Simulation summary

[PBE+D3(BJ)] GaAl4As5 (space group Cm), Si substituting for As (next to 3 Al and 1 Ga), 1 in 15 (remark: doubtful: it includes the strain energy of another functional's geometry): substitution energy = 1.87 eV
[GGA-PBE] ordered Ga₀.₆₂₅Al₀.₃₇₅N (space group P3m1), substitutional Hg impurity at the Ga site (site 2 of 5), 1 of 15 replaced (remark: doubtful): substitution energy = 5.08 eV